DFT results

We ran PET-OMat-S (machine-learned potential) on CaMnCoP2 in I-4m2 and found that its Voigt–Reuss–Hill shear modulus is 70.72 GPa, its Young's modulus (Voigt–Reuss–Hill average) is 160.9 GPa, its single-crystal elastic constant C11 is 233.5 GPa, its single-crystal elastic constant C12 is 59.75 GPa, its single-crystal elastic constant C13 is 36.78 GPa and its single-crystal elastic constant C33 is 65.18 GPa.

We ran PBEsol on AlZn2NO2 in Cmc21 and found that its E_f is -1.5 eV/atom.